formula, symmetry, method, result
C11H13NO2, C2, r2SCAN+rVV10, nearest-neighbour bond length d(H–O) 0.98 Å; nearest-neighbour bond length d(C–H) 1.08 Å; nearest-neighbour bond length d(C–N) 1.33 Å; minimum C–C interatomic distance 1.34 Å
ScTaRu2, Fm-3m, r2SCAN, formation energy per atom -0.68 eV per atom
Ba2NF, R3m, r2SCAN shifted to the HSE06 gap, refractive index for 589 nm light polarised normal to the c axis 2.43; n_c(589 nm) 2.39
Y3Fe2, P4/mbm, r2SCAN, average Bader volume of Y 20.5 Å³; average Bader volume of Fe 29.2 Å³
YTaPd2Sn2, Pmn21, r2SCAN, energy separation ΔE to the next valence band 0.01 eV
YAgF4, Cmmm, r2SCAN, formation energy per atom -3.23 eV per atom
Ba2BiPuO6, C2/m, r2SCAN+U, nearest-neighbour bond length d(Pu–O) 2.15 Å; nearest-neighbour bond length d(Bi–O) 2.33 Å; nearest-neighbour bond length d(Ba–O) 2.68 Å
La3Y5S8, R-3m, r2SCAN, shear modulus 44.7 GPa; elastic modulus (E) 116 GPa; negative ratio of transverse to axial strain 0.29; calculated density 5.11 g/cc; K 92.8 GPa; elastic anisotropy (universal index) 2.6